Calculated properties

A (001) slab of magnesia (space group Fm-3m) (8.4 Å thick film) was studied in WC (remark: doubtful: it includes the strain energy of another functional's geometry), where its E_surf equals 0.98 J/m^2. Experiment gives it a surface energy of 1.2 J/m² (rock-salt, (001) face). Within PET-OMat-S (machine-learned potential), a (11-20) slab of HgZnBiBr (mercury zinc bismuth bromide) (space group P3m1) (7.0 Å thick film) is found to have an E_surf of 0.07 J/m^2. Within SevenNet-l3i5+D3(BJ) (machine-learned potential), a (10-10) slab of cinnabar-type mercuric telluride (17.8 Å thick film) is found to have an E_surf of 0.51 J/m^2. A (100) slab of C1 Hf2 Si1 (space group Pmn21) (4.8 Å thick film) was studied in PBE (remark: doubtful: it includes the strain energy of another functional's geometry), where its E_surf equals 2.40 J/m^2. The (100) surface of Pt2GeSi (space group Pmn21) (3.7 Å film) was studied in PBE, where its E_surf equals 0.84 J/m^2. A (11-20) slab of As1 Cd1 P1 Sn1 (space group R3m) (6.4 Å thick film) was studied in PET-OMat-S (machine-learned potential), where its E_surf equals 0.40 J/m^2. Within SevenNet-l3i5+D3(BJ) (machine-learned potential), a (100) slab of Br4 Cd3 F2 (space group I4/mmm) (4.1 Å thick film) is found to have an E_surf of 0.25 J/m^2. A (100) slab of Ni2Al5 intermetallic (space group C2/m) (13.3 Å thick film) was studied in EAM (force field), where its E_surf equals 1.41 J/m^2.